Q: What does r²SCAN give for Mg2Pd3Ag (Cmmm)?
A: The electric field gradient V_zz at Mg is -0.54 ×10²¹ V/m², the η of the EFG at Mg is 0.71, the magnitude of e²qQ/h at the Mg site is 2.60 MHz, the highest Mg NQR frequency is 0.721 MHz, the electric field gradient V_zz at Ag is 3.26 ×10²¹ V/m² and the η of the EFG at Ag is 0.72.

Task: estimate the r²SCAN result for Al1 Hf1 Zn11 (C2/m).
Answer: DOS at E_F with SOC 0.22 per eV per atom and cohesive energy with SOC 2.07 eV atom⁻¹

Task: estimate the r²SCAN result for Cu1 In2 P1 S2 (I-4m2).
Answer: average QTAIM charge of Cu 0.52 e, average QTAIM charge of In 1.14 e, average QTAIM charge of P -0.97 e and average QTAIM charge of S -0.92 e

Task: estimate the r²SCAN result for Ag4 F10 Hf1 (I4/m).
Answer: formation energy per atom -2.17 eV atom⁻¹

Task: estimate the r²SCAN result for TaCo4B2 (Cmmm).
Answer: bare Drude plasma energy 4.57 eV, minimum unscreened plasma energy over polarizations 4.13 eV, lowest plasmon frequency 19.99 eV, plasmonic FOM (−Re ε/Im ε) at 633 nm 0.25, fraction of incident sunlight absorbed by an opaque specimen 35 % and visible light transmittance of a 10 nm film 19 %

Task: estimate the r²SCAN result for C2 Cr2 Mn1 (Cmcm).
Answer: average volume per atom 9.1 A^3/atom

Q: What does r2SCAN+rVV10 give for B1 Bi1 Y3 (Cmmm)?
A: The Bi 6p electron count per atom (filled states) is 3.8 and the normalized first moment of the occupied Bi 6p projected density of states about E_F is -2.91 eV.

Task: estimate the r²SCAN result for CuZnMo2O8 (P1).
Answer: first-neighbor distance r(Mo–O) 1.71 angstrom, first-neighbor distance r(Cu–O) 1.90 angstrom and first-neighbor distance r(Zn–O) 1.96 angstrom

Task: estimate the r2SCAN+rVV10 result for I2 Pb3 Te2 (C2/m).
Answer: avg. Bader vol. (Pb) 27.8 Å³, avg. Bader vol. (Te) 43.9 Å³ and avg. Bader vol. (I) 48.9 Å³

Task: estimate the r²SCAN result for Al8 Hf3 Nb1 (R3m).
Answer: ρλ along the worst axis 20.2 ×10⁻¹⁶ Ω m²

Q: What does r²SCAN give for V5Rh6Si (Immm)?
A: The formation energy per atom is -0.57 eV atom⁻¹.

Q: What does r2SCAN+rVV10 give for Cl6 K1 Ru1 Zn1 (P312)?
A: The formation energy per atom is -1.34 eV atom⁻¹.

Task: estimate the r²SCAN result for Ir1 Ni1 Sc1 (Imma).
Answer: electric field gradient V_zz at Sc -1.16 ×10²¹ V/m², η of the EFG at Sc 0.82, magnitude of e²qQ/h at the Sc site 6.17 MHz, highest Sc NQR frequency 1.23 MHz, electric field gradient V_zz at Ni -2.58 ×10²¹ V/m² and η of the EFG at Ni 0.02

Q: What does r²SCAN give for Ge2 In3 Rh1 Sc3 (P-62m)?
A: The average QTAIM charge of Sc is 1.52 e, the average QTAIM charge of Rh is -1.46 e, the average QTAIM charge of In is 0.00 e and the average QTAIM charge of Ge is -1.54 e.

Task: estimate the r2SCAN+rVV10 result for K2(SH)I (P21/m).
Answer: b-axis hole effective mass 1.7 m_0, hole mass along an axis tilted 24° from [101] 4.8 m_0 and hole mass along an axis tilted 7° from [10−1] 6.0 m_0

Task: estimate the r2SCAN+U result for Ag1 Ni1 Np1 O6 (P-31c).
Answer: DOS at E_F with SOC 0.37 per eV per atom

Task: estimate the r2SCAN+rVV10 result for AgInBi (F-43m).
Answer: density of states at the Fermi level 0.47 per eV per atom

Q: What does r²SCAN give for Au3 Li1 Sn4 (P6_3mc)?
A: The DOS at E_F with SOC is 0.28 per eV per atom.

Task: estimate the r²SCAN result for Al2 Ca1 Ge2 Li2 (R-3m).
Answer: Al 3p electron count per atom (filled states) 2.3, normalized first moment of the occupied Al 3p projected density of states about E_F -4.32 eV, Ge 4s electron count per atom (filled states) 1.4, normalized first moment of the occupied Ge 4s projected density of states about E_F -9.26 eV, Ge 4p electron count per atom (filled states) 3.6 and normalized first moment of the occupied Ge 4p projected density of states about E_F -3.28 eV

Task: estimate the r2SCAN shifted to the HSE06 gap result for potassium hydroxide (P2_1/c).
Answer: photon energy at which the direct absorption coefficient reaches 1 μm⁻¹ 5.94 eV, calculated absorption threshold measured from the band-gap energy 0.34 eV, photon energy at which the direct absorption coefficient reaches 10 μm⁻¹ 6.71 eV, α at 589 nm (direct transitions only) 0.00 per μm and theoretical maximum power conversion efficiency of a 0.5 μm thick solar cell from direct absorption 0.0 %

Q: What does r²SCAN give for Al2 Ga1 Mg2 (Cmmm)?
A: The optical dielectric constant (real part, 633 nm) is -36 and the Im(ε) at 633 nm is 24.

Task: estimate the r²SCAN result for MoO3 (Pm-3m).
Answer: C11 594 GPa, C12 50.6 GPa and C44 68.7 GPa

Q: What does r²SCAN give for Ag1 S1 Se2 Sr1 Y1 (Cmcm)?
A: The K/G is 1.90, the longitudinal acoustic velocity is 4.13 km/s, the shear-wave speed c_s is 2.29 km/s, the mean sound speed is 2.56 km/s, the Debye temperature θ_D is 261 K and the glass limit of κ_lat is 0.57 W/m·K.

Q: What does r²SCAN give for Au1 Fe2 Pd9 (P4/mmm)?
A: The shear modulus is 60.7 GPa, the E is 164 GPa, the Poisson's ratio is 0.35, the mass density is 11.9 g/cm^3, the bulk modulus −V(∂P/∂V) is 182 GPa and the universal anisotropy index A^U is 0.82.